Computed values

[PBEsol] In2Ga2AlP5 (Cm), neutral phosphorus monovacancy (site 4 of 5), 30-atom cell: average nearest-neighbor outward relaxation at the defect site = -0.309 Å, maximum host-atom displacement Δr_max = 0.512 Å
[AM05] Si4SnGe3 (Pm-3m) (remark: doubtful: it includes the strain energy of another functional's geometry): mixing energy relative to SiSn and SiGe in the Fm-3m structure = 46.37 meV atom⁻¹